DFT results

rev-vdW-DF2 gives the band of the bend of OH bonded to Si (mixed with the motion of the slab's own bonds; the lower in wavenumber of 2 such; one mode per cell) at the reacting site before the step O-H* + SiMe3Cl → O-SiMe2Cl* + CH4 on a-SiO2 (4.1 OH/nm²) (1.5 nm² surface cell) (remark: not checked against measurements; one small patch, and a learned potential made the glass; less sure, as it couples to atoms that were held) an IR band intensity per simulation cell (electric field along the surface normal) of 20 km/mol.